Computed values

With HSE12, we obtain for the (110) intermetallic Nb3Ir4Zn surface (space group P4/mmm, tetragonal) (10.1 Å film) a density of states N(E) averaged over approximately EF ± 0.2 eV of 0.588 states/eV per atom.